First-principles data

GaAlPN in Pmm2, neutral Alᵢ, supercell size: 32 atoms, reference: pure elements
functional: DFT (PBEsol)
formation energy: 1.71 eV

dhcp aluminum, neutral Alᵢ, supercell size: 48 atoms, reference: pure elements
functional: DFT (PBE)
formation energy: 2.72 eV